First-principles data

## Hf6ZnAl (P4/mmm)
r2SCAN results
average imaginary part of the interband relative permittivity (800–2500 nm): 50

## monoclinic Mg2Pd8Ga intermetallic (C2/m, #12)
r2SCAN results
average imaginary part of the interband relative permittivity (800–2500 nm): 40

## tetragonal Sr2CaSn9 intermetallic (P4/mmm, #123)
r2SCAN results
average imaginary part of the interband relative permittivity (800–2500 nm): 88

## Rh4Cu3 (I4/mmm)
r2SCAN results
average imaginary part of the interband relative permittivity (800–2500 nm): 79

## hexagonal Sc2IrAl3 intermetallic (P63/mmc, #194)
r2SCAN results
average imaginary part of the interband relative permittivity (800–2500 nm): 36

## tetragonal ScTiCo intermetallic (P4/nmm, #129)
r2SCAN results
average imaginary part of the interband relative permittivity (800–2500 nm): 24

## orthorhombic La6ScMg5 intermetallic (Cmmm, #65)
r2SCAN results
average imaginary part of the interband relative permittivity (800–2500 nm): 37

## Pt6Cu5B (Immm)
r2SCAN results
average imaginary part of the interband relative permittivity (800–2500 nm): 39

## monoclinic Y4AuAsTe2 (P2/m, #10)
r²SCAN+rVV10 results
average imaginary part of the interband relative permittivity (800–2500 nm): 18

## tetragonal Zr2Rh4Pd2B (zirconium rhodium palladium boride) (I4/mmm, #139)
r2SCAN results
average imaginary part of the interband relative permittivity (800–2500 nm): 19

## monoclinic Mg3PtBi intermetallic (P21/m, #11)
r2SCAN results
average imaginary part of the interband relative permittivity (800–2500 nm): 18

## La3Mg2Ga (P-3m1)
r2SCAN results
average imaginary part of the interband relative permittivity (800–2500 nm): 32

## tetragonal Sr2Mg3GaSn4 intermetallic (P-4m2, #115)
r2SCAN results
average imaginary part of the interband relative permittivity (800–2500 nm): 12

## tetragonal LaMgGa3 intermetallic (I-4m2, #119)
r2SCAN results
average imaginary part of the interband relative permittivity (800–2500 nm): 32

## tetragonal MgPdPt4As (magnesium palladium platinum arsenide) (P4/mmm, #123)
r2SCAN results
average imaginary part of the interband relative permittivity (800–2500 nm): 37

## Pd12CuSn3 (P4/mmm)
r2SCAN results
average imaginary part of the interband relative permittivity (800–2500 nm): 51

## hexagonal Na9Sn4 intermetallic (P63/mmc, #194)
r2SCAN results
average imaginary part of the interband relative permittivity (800–2500 nm): 11

## hexagonal ZrPd6Si4 (zirconium palladium silicide) (P-6m2, #187)
r2SCAN results
average imaginary part of the interband relative permittivity (800–2500 nm): 31

## hexagonal ScRuSb (scandium ruthenium antimonide) (P-62m, #189)
r2SCAN results
average imaginary part of the interband relative permittivity (800–2500 nm): 18

## tetragonal Ta3PdAg intermetallic (I4mm, #107)
r2SCAN results
average imaginary part of the interband relative permittivity (800–2500 nm): 38

## Sr2Mg3InSn4 (P-4m2)
r2SCAN results
average imaginary part of the interband relative permittivity (800–2500 nm): 9.6

## monoclinic Sc3TaNb2C6 (scandium tantalum niobium carbide) (C2/m, #12)
r2SCAN results
average imaginary part of the interband relative permittivity (800–2500 nm): 27

## Ca2Pd6Sb (C2/m)
r2SCAN results
average imaginary part of the interband relative permittivity (800–2500 nm): 35

## Hf3InP (Cmcm)
r2SCAN results
average imaginary part of the interband relative permittivity (800–2500 nm): 24

## Sc2Ta3C4 (C2/m)
r2SCAN results
average imaginary part of the interband relative permittivity (800–2500 nm): 27

## Hf2FeNi (P4/mmm)
r2SCAN results
average imaginary part of the interband relative permittivity (800–2500 nm): 23

## Ti2Co2Ag (P4/mbm)
r2SCAN results
average imaginary part of the interband relative permittivity (800–2500 nm): 43

## monoclinic BaBi2 intermetallic (C2/m, #12)
r²SCAN+rVV10 results
average imaginary part of the interband relative permittivity (800–2500 nm): 23

## rhombohedral Fe3Co4 intermetallic (R-3m, #166)
r2SCAN results
average imaginary part of the interband relative permittivity (800–2500 nm): 22

## orthorhombic PtInTe (platinum indium telluride) (Pca21, #29)
r2SCAN results
average imaginary part of the interband relative permittivity (800–2500 nm): 24

## rhombohedral InTi4Se8 (indium titanium selenide) (R-3m, #166)
r²SCAN+rVV10 results
average imaginary part of the interband relative permittivity (800–2500 nm): 18

## orthorhombic MgCoB4 (magnesium cobalt boride) (Pbam, #55)
r2SCAN results
average imaginary part of the interband relative permittivity (800–2500 nm): 13